First-principles data

We ran r2SCAN-D4/SMD//B3LYP-D4 on the aqueous cleavage of the Si-O bond of SiF3-OSiH3 (a cluster model of SiO2) by HF2⁻ (3 further explicit waters, etchant at 1 mol/L, associative path) (remark: this method missed its lab check) and found that its ΔG_RC relative to isolated reactants (T = 25 °C) is 23.8 kJ/mol, its relative Gibbs energy of intermediate 1 (adduct, 25 °C, separated reactants = 0) is -23.6 kJ/mol, its G(TS2) − G(separated reactants) at 25 °C (TS2: Si–F formation + 2 H transfers) is -4.0 kJ/mol, its free energy of intermediate 2 (an adduct) with respect to the isolated reactants at 25 °C is -40.2 kJ/mol, its ΔG(INT3, adduct) vs. separated reactants at 25 °C is -45.8 kJ/mol and its ΔG(isolated reactants → Si–O cleavage TS4) at 25 °C is -19.4 kJ/mol.
When an O atom (bonded to 2 In and 1 Zn at 1.92 to 2.14 Å) in amorphous mixed oxide of indium, gallium and zinc in the atomic proportions 3:1:1 (defect-free, quenched sample 1) is calculated with HSE06 on r2SCAN geometries (remark: such values missed their lab check; a learned potential made the glass; the sign means little, as η is near 1), the C_Q(¹⁷O) is 4.93 MHz.